DFT results

Calculations on wz-AlN:Ca,Ti with 4.17% Ca and 4.17% Ti as percentages of all cation sites (0 GPa, Al44Ca2Ti2N48 quasirandom supercell, single configuration) with r2SCAN+rVV10 yield an ε11^S (static, ⊥ c) of 8.30 and a static dielectric tensor component ε33 at fixed strain of 10.05. With rev-vdW-DF2, we obtain for a layer of CHC adsorbed on the silicon/titanium-terminated (131) face of TiSi2 in the C54 structure (indexed with a < b < c) (supercell area of 1.11 nm²) (remark: the surface itself rearranges) a Φ at 6.3 adsorbates per nm² of 4.29 eV, a mean Bader charge per adsorbate at 6.3 per nm² of -1.71 e, a Φ at 8.1 adsorbates per nm² of 3.93 eV, a mean Bader charge per adsorbate at 8.1 per nm² of -1.53 e, a Φ at 9.0 adsorbates per nm² of 3.82 eV and a mean Bader charge per adsorbate at 9.0 per nm² of -1.47 e. With r2SCAN-D4//ωB97X-D3(BJ), we obtain for the gas-phase dissociative electron attachment e⁻ + SiCpF3 → SiCpF2 + F⁻ (remark: not checked against measurements) a thermodynamic threshold energy at 0 K of 3.52 eV. Calculations on an isolated pair of neutral Ir atoms (lowest electronic state found, relative to the separate atoms) with scalar-relativistic ωB97M-V (remark: not checked against measurements) yield an interaction energy at a separation of 0.45 Å of 7771.1 eV, an interaction energy at a separation of 0.5 Å of 5428.0 eV, an interaction energy at a separation of 0.6 Å of 2765.5 eV, an interaction energy at a separation of 0.7 Å of 1522.3 eV, an interaction energy at a separation of 0.8 Å of 872.9 eV and an interaction energy at a separation of 0.9 Å of 513.7 eV. Calculations on a (110) superlattice of perovskite SrTiO3 and LaAlO3 (1 and 1 cation planes in turn, stress-free) with r2SCAN+rVV10 (remark: not checked against measurements) yield a relative energy ΔE referenced to 0.5 perovskite SrTiO3 and 0.5 perovskite LaAlO3 of 76.3 meV per formula unit. With r2SCAN meta-GGA, we obtain for an O atom (bonded to 3 Ga; 2.88 Å from the defect) at an O vacancy (charge 0; the missing O was bonded to 1 In and 2 Ga; nearest metals Ga at 1.7 Å, Ga at 1.7 Å, In at 2.5 Å, In at 2.9 Å and Ga at 3.2 Å) in a-InGaO (In:Ga = 1:1) (remark: such values missed their lab check; a learned potential made the glass) a ¹⁷O quadrupole coupling C_Q (eQV_zz/h) of 4.72 MHz and a η (EFG) of 0.15. Calculations on arsenic on the nitrogen site in AlN (charge +1, spin 1/2, about C3v symmetry, nucleus: As with 4 Al at 2.27 to 2.47 Å, part of the defect and with the most spin) with r2SCAN on HSE06 geometries yield a quadrupole coupling constant e²qQ/h of ⁷⁵As of 297 MHz and a ∫(ρ↑ − ρ↓) dV over the atom's Voronoi cell of 0.473 electrons. Calculations on scandium on the indium site in bixbyite In2O3 (Ia-3, cubic) (6-fold O-coordinated In site, mean distance 2.19 Å, total magnetic moment 1 μB for q = +1 and 0 μB for q = 0) with HISS + one-dimensional multiphonon theory with HSE06 coupling (remark: other routes probably dominate; such values missed their lab check badly, and real capture can be far faster) yield a σn (direct multiphonon, 300 K, q = +1) of 1.4e-20 cm². With LAK ΔSCF on r2SCAN geometries, we obtain for an In atom (with a share of the trapped electrons; neighbours O at 2.17, 2.18 and 2.28 Å; nearest metal Zn at 2.75 Å; 3.66 Å from the defect) at interstitial H (charge -1; as a hydroxyl; nearest metals Zn at 2.5 Å, Zn at 2.5 Å, Zn at 2.6 Å, Ga at 2.7 Å and In at 2.8 Å) in a-InGaZnO (In:Ga:Zn = 1:1:2) (remark: not checked against measurements; a learned potential made the glass; metals trap two of the electrons, and in HSE06 such forms are almost never as stable as charge +1; includes a lasting rearrangement of the glass; without the cell's charged background, about 0.2 eV higher per unit of positive charge) an In 3d binding energy relative to the average for indium in the defect-free film of 0.00 eV. Calculations on an O vacancy occupied by two H in amorphous In-Ga-Zn oxide with In:Ga:Zn = 3:2:1 (per-site values, averaged) with HISS (remark: a learned potential made the glass; not checked against measurements; in r2SCAN it would probably ionise first at some sites; a larger cell would probably lower r2SCAN's barrier at some sites) yield a lowest one-step barrier height ΔE‡ for converting a pair of M–H species to H2 (q = 0) of 1.50 eV. With optB88-vdW//rev-vdW-DF2, we obtain for the reaction of adsorbed H2O with adsorbed Cl to form adsorbed HCl and OH on silicon-terminated RhSi(011) (MnP-type structure with b < a < c) (remark: not checked against measurements) a reaction energy E_rxn, non-interacting separate adsorbates of 0.40 eV. With transition-state theory on r2SCAN+rVV10 (no better than guessing on published processes), we obtain for the initial uptake of MoCl5 after the inhibitor benzotriazole (100 Pa; a layer with a one-molecule gap in each cell wherever it stays) on clean Mo(110) vs. amorphous SiO2 with 4.1 OH/nm² (10 Pa precursor partial pressure) (remark: this method missed its lab check on sticking probabilities; first steps on ideal surfaces, not a film's selectivity; one patch of a glass that a learned potential made; the slab has a lower form; this approach missed its lab check on selectivity; uptake on Mo(110) may be too high; uptake on SiO2 may be too low) a log10[uptake rate on Mo(110) / uptake rate on SiO2] at 250 °C of 3.2 and a log10[uptake rate on Mo(110) / uptake rate on SiO2] at 400 °C of 3.6. With r2SCAN+rVV10, we obtain for single Li atom on freestanding graphene with a V3 defect (at the energy maximum along the penetration reaction coordinate) (remark: the spin state depends on the k-mesh) a Hirshfeld magnetic moment of Li of 0.00 Bohr magnetons and a spin moment of the whole cell (N↑ − N↓) of 0 Bohr magnetons. Calculations on monoclinic ZrO2 (P21/c) (polar-phase (001) in-plane lattice, ε∥ = -2%, this phase in its lowest-energy epitaxial orientation) with r2SCAN+rVV10 yield a mean qB(Zr) of 2.68 e and a mean qB(O) of -1.34 e. Calculations on the gas-phase ion-pair formation e⁻ + In(allyl)3 → In(allyl)2⁺ + allyl⁻ + e⁻ with ωB97M-V//ωB97X-D3(BJ) (remark: not checked against measurements) yield a thermodynamic threshold energy at 0 K of 7.40 eV. With GGA-PBEsol, we obtain for interstitial Au in AuAl2 (Fm-3m) (remark: the same calculation in r2SCAN missed its lab check on diffusion in compounds) a migration energy ΔEm of 1.37 eV and an activation enthalpy of diffusion, ΔHf + ΔHm, at stoichiometry and 300 °C of 2.62 eV. Calculations on B3Os2 (P6_3/mmc, hexagonal) (geometry optimized at the r²SCAN level) with LAK yield an average Fermi velocity of 8.00 ×10⁵ m/s. With rev-vdW-DF2, we obtain for atomic H on the Pd(111) surface (1.7 H atoms/nm², most stable site) a lowest of the three vibrational frequencies of H (host atoms fixed) of 839 cm^-1, a middle of the three vibrational frequencies of H (host atoms fixed) of 847 cm^-1 and a highest of the three vibrational frequencies of H (host atoms fixed) of 971 cm^-1. With GGA-PBEsol, we obtain for the band of the bend of OH bonded to Ta (mixed with the Ta-O stretch of OH bonded to Ta; the 3rd highest in wavenumber of 3 such; one mode per cell) on amorphous Ta2O5 slab bearing 4.7 OH per square nanometer of surface (1.3 nm² surface cell) (remark: not checked against measurements; one small patch, and a learned potential made the glass; less sure, as it couples to atoms that were held) an infrared band strength per cell for out-of-plane polarisation of 93 km/mol. Calculations on Co on Ti's site in rock-salt TiC (Fm-3m) with RPBE (remark: not checked against measurements) yield an Ω_rel of -3.7 Å3, a strain derivative of the formation energy under tensile biaxial strain in the (001) plane of 83 meV/% and a dE_f/dε (uniaxial stress ∥ [100], tensile ε > 0) of 33 meV/%. With r2SCAN+rVV10, we obtain for the reaction C3H9OSi* + H2O → C3H10OSi + OH* at a full inhibitor layer of (dimethylamino)trimethylsilane (bound by SiMe3(NMe2) + H* → SiC3H9* + C2H7N; 2.5 per nm²) on amorphous HfO2 with 6.7 OH per nm² (1.19 nm² cell) (remark: one patch of a glass that a learned potential made) a Bader charge of the reacting Hf atom at the transition state of 2.76 e and a Bader charge of the reacting H atom at the transition state of 0.64 e. Calculations on Ru on Mo's site in Mo2C (Pbcn) (rich limits set by the pure elements or spontaneous vacancies, ignoring other compounds) with r2SCAN meta-GGA (remark: not checked against measurements) yield a Ru impurity formation energy in the Mo-rich limit, referenced to bulk Ru of 0.83 eV and a Ru impurity formation energy in the C-rich limit, referenced to bulk Ru of 0.57 eV. Calculations on the reactant complex of the gas-phase ligand exchange Ni(CH2CHCH2)Cp + AlI3 → NiCpI + Al(CH2CHCH2)I2 (singlet spin state) with ωB97M-V//ωB97X-D3(BJ) (remark: not checked against measurements) yield an enthalpy relative to the separated reactants at 298 K of -47.0 kJ/mol. With scalar-relativistic PBE0, we obtain for the O + Tl system (two neutral atoms in free space) (lowest-energy state found, classical scattering from the repulsive branch, as a function of c.m. collision energy) (remark: not checked against measurements) a σm at 100 eV of 3.24 Å², a σm at 300 eV of 1.97 Å², a σm at 1000 eV of 1.01 Å² and a σm at 3000 eV of 0.488 Å².